DFT (PBE) run on CaZrIr6Si4 (P6/mmm) finished: volume = 16.2 Å³/atom